DFT-r2SCAN gives GaNiMgO4 (Imma) (-0.5% equibiaxial strain in (100)) a theoretical energy band gap of 0.00 eV. DFT-HSE06 gives Ir3Ru13 (P4/mmm) (remark: doubtful: it includes the strain energy of another functional's geometry) a formation energy from the elements of 0.37 eV atom⁻¹.